Calculated properties

| compound | case | functional | remark | ε(+2/0) − E_VBM, a-Y₂O₃ [eV] |
|---|---|---|---|---|
| vacant O site near the boundary between non-crystalline Y₂O₃ and non-crystalline SiO₂ | 1.3 Å into the amorphous SiO2 from interface 1, at a site bonded to 2 Si + 1 Y | r2SCAN meta-GGA | one site in one model; includes a wider rearrangement of the stack; not converged with the cell's size; the same calculation in HSE06 missed its lab check | 1.49 |